DFT results

Crystal  Case  Functional  Remark  Average effective coordination number of Zn  Average Zn bond length [Å]  Average q_Bader(Zn) [e]  Smallest separation between zinc and a vacant oxygen site [Å]  Mean per-bond change in bond vector at large distances from the dopants [Å]
freestanding ZrO₂ membrane with (100) faces and 6 cation layers, derived from the polar oIII polymorph (Pca2_1)  polar axis c, 1×2 cell, bare, doped with 1 Zn for Zr and 1 O vacancy per 51 Å² cell, dopants in the middle layers  r2SCAN+rVV10  not checked against measurements; the doped film is only metastable  4.1  1.995  1.36  2.43  0.09